When CoTaB (P-62m) is calculated with DFT (PBE), the heat of formation is -0.61 eV/atom.
When PdNi2Cl6 (P2/c) is calculated with DFT (PBE), the heat of formation is -0.56 eV/atom.